Computed values

We ran r²SCAN on N1 Nb1 (Fm-3m) (relaxed [111] tensile loading at a fixed hydrostatic pressure of −2 GPa, stress and strain measured from equilibrium at that pressure) (remark: in r2SCAN the structure is unstable, or nearly so, even before it's strained) and found that its dilatation at 45% applied strain in tension is 21.3 %, its dilatation at 47.5% applied strain in tension is 23.1 %, its dilatation at 50% applied strain in tension is 24.9 %, its dilatation at 52.5% applied strain in tension is 26.6 %, its dilatation at 55% applied strain in tension is 28.5 % and its dilatation at 57.5% applied strain in tension is 30.3 %.

We ran RPBE//rev-vdW-DF2 on the reaction Al(CH3)3* → Al(CH3)2* + CH3* on Al/Sc-terminated Al3Sc(111) precovered with 2.5 Me-amd per nm² (2.03 nm² cell, Me-amd: N,N'-dimethylacetamidinate) (remark: the layer rearranges into a higher form than its reference, and a lower one may exist; the barrier may be too high, as the path starts above the reactants' lowest state; the surface itself rearranges; the reactant is unbound in this method, so this means little; the top lies below the separated reactants or products) and found that its barrier height from the adsorbed reactant to the transition state is 0.36 eV.

We ran r2SCAN+rVV10 on tetragonal (P42/nmc) HfO2 with Mg on 6.25% of the cation sites and compensating vacancies on 3.12% of the O sites (clamped to the polar phase's (001) plane at -2% biaxial strain, in its own lowest orientation, one quasi-random Hf30Mg2O62 cell) (remark: the tetragonal cell is distorted, and is tetragonal only on average) and found that its density (ρ) is 10.248 g/cm3 and its effective phonon frequency of the polar modes is 251 cm⁻¹.

When the product complex of the gas-phase ligand exchange MoO2(acac)2 + Al(CH3)3 → MoO2(acac)(CH3) + Al(acac)(CH3)2 (singlet; acac: acetylacetonate) is calculated with ωB97X-D3(BJ), the entropy with respect to the infinitely separated reactants (298 K, 1 bar) is -176.5 J/(mol K) and the Σq_Hirshfeld (atoms of reactant 1) is 0.12 e.

When a complex of a lattice vacancy and Bi on a lattice site in diamond cubic Si (charge 0, spin 1/2, about Cs symmetry, nucleus: Si with 4 Si at 2.36 Å, 6.66 Å from the atom with the most spin) is calculated with HSE06 (remark: the ground state is unsure; may be spin-contaminated; rough, as it's sensitive to the k-mesh; the isotropic part lacks core polarization), the ²⁹Si HFC Axx (principal value of smallest magnitude) is 18.6 MHz, the ²⁹Si A-tensor principal component of second-largest magnitude is 19.4 MHz and the ²⁹Si A-tensor eigenvalue of greatest magnitude is 31.6 MHz.

We ran HSE06 on an O vacancy with added H near the interface of SiO2 on Si(001) (1.1 Å into the amorphous SiO2 from interface 1) (remark: one site in one model; not checked against measurements) and found that its H dissociation energy to an interstitial site 2.3 Å into a-SiO2, EF at the Si VBM (positive if bound) is 0.92 eV and its Eb,H (positive if bound) w.r.t. interstitial H 2.3 Å into amorphous SiO2 at mid-gap EF of Si is 0.92 eV.

When a complex of a Mg dopant on a Si site and an Al dopant on a Si site in beta-Si3N4 (P6_3/m) (most favourable atomic arrangement for each defect charge) is calculated with DD-r2SCAN (remark: the pair may not be bound; not checked against measurements), the (−/2−) level relative to the valence band maximum is 1.66 eV, the rate of change with pressure of ET − EV for the (-1/-2) level is 23 meV/GPa and the pressure coefficient of EC − ε(-1/-2) is -9 meV/GPa.

When Si-C bond cleavage of SiF3-CH=CH2 by HF2⁻ (aq), a model cluster for low-k dielectric films, pristine or plasma-treated (explicit solvation by 3 further H2O, 1 mol dm⁻³ etchant, by an associative mechanism) is calculated with PBE0-D3(BJ)/SMD//B3LYP-D4 (remark: this method missed its lab check; the change with temperature is unreliable), the log₁₀(k_TST/s⁻¹) per bond (80 °C, [etchant] = 1 M) is -0.8.

We ran collision-limit rate theory on r2SCAN-D4//ωB97X-D3(BJ) on the metathesis reaction TiH2I2 + AlH3 → TiH3I + AlH2I in the gas phase (remark: not checked against measurements; no saddle was found, and the real rate may be far lower; the pair may be trapped as a complex) and found that its upper-bound log₁₀[k∞(100 °C)/(cm³ molec⁻¹ s⁻¹)] is -16.3, its upper-bound log₁₀[k∞(200 °C)/(cm³ molec⁻¹ s⁻¹)] is -14.6, its upper-bound log₁₀[k∞(300 °C)/(cm³ molec⁻¹ s⁻¹)] is -13.5 and its upper-bound log₁₀[k∞(400 °C)/(cm³ molec⁻¹ s⁻¹)] is -12.8.

We ran r2SCAN on HSE06 geometries on a complex of a Zr dopant on a Hf site and a Ti dopant on a Hf site in baddeleyite-type HfO2 (charge -2, spin 1, about C1 symmetry, nucleus: Hf with 7 O at 2.05 to 2.25 Å, 4.02 Å from the atom with the most spin) and found that its local spin population from Voronoi analysis is 0.006 electrons.

When randomly placed Nb atoms on Mo sites in Mo (Im-3m) (12.0 per 100 lattice sites) is calculated with GGA-PBEsol, the N(EF) is 0.52 states/(eV atom).

When the reaction H2S(g) → S(surface) + H2(g) on S-adsorbed Ge(100) (θ = 0.8 S/nm², clean starting surface: p(2×2), buckled dimers) (in-plane supercell area: 1.28 nm2) is calculated with rev-vdW-DF2//r2SCAN+rVV10 (remark: r2SCAN+rVV10 missed its lab check on metals), the coverage-averaged reaction energy, 0 → this coverage is -0.64 eV.